Simulation summary

NiP2 in P21/c by PET-OMAD-S (machine-learned potential) => θD^el 520.8 K